DFT results

Compound	Space group	Case	Method	Remark	Conduction-band effective mass [mₑ]
rhombohedral bismuth iodide	R-3, #148	free-standing 2D crystal, thickness of 2 layers	PBE+D3(BJ)	-	0.35
Hf2N2ClBr	R3m, #160	-	DFT (LDA)	-	0.96
LaScO3 (lanthanum scandate)	C2/m, #12	-	DFT (LDA)	-	1.34
MoWSeTe3	Pmm2, #25	-	DFT-PBE	-	0.58
CdZn5S3O3	P3m1, #156	-	DFT-r2SCAN	-	0.15
AgAlCl4 (silver tetrachloroaluminate)	C2/m, #12	-	PBE+D3(BJ)	-	0.40
LaYTa2O8	P1, #1	-	DFT-PBE	-	1.26
Bi3GaO6	R3, #146	-	DFT-PBE	-	1.45
HfGeO4 (hafnium germanate)	P2_1/m, #11	-	SCAN	-	0.50
RbTl3Ga4Se4Te4	C222, #21	-	DFT-PBEsol	-	0.17
Sb4S3Te2Se	Pm, #6	-	PBE+D3(BJ)	-	0.26
YLuSe2F2	R-3m	-	DFT-PBE	-	0.52
Al3InP2As2	Fmm2, #42	-	DFT-PBEsol	-	0.31
Sn2Ge2SeS7	-	free-standing 2D crystal	DFT-PBEsol	-	0.39
In2GaBAlSb5	C2, #5	-	DFT-r2SCAN	doubtful: the gap is so narrow that the bands may be inverted	0.03
Al3PSbAs	Cm, #8	-	DFT-PBE	-	0.15
WMoS2Se2	Pm, #6	free-standing 2D crystal, thickness of 2 layers	GLLB-SC	-	0.45
Janus SnSSe	-	free-standing 2D crystal, 1L	PBEsol+D3(BJ)	-	0.32
Cs2CaHgF6	Fm-3m, #225	-	PW91	-	0.69
Ba3SrSn4O12	Im-3m, #229	-	DFT-PBEsol	-	0.16
ZnSiO3 (zinc metasilicate)	C2/m, #12	-	PBEsol+D3(BJ)	-	0.33
Hf3SSe5	R3	sheet, 2 layers	DFT (LDA)	-	0.35
Cd2ZnTe3	Pm	-	DFT (LDA)	-	0.05
BaSc2B2O7	R32	-	DFT-r2SCAN	-	0.64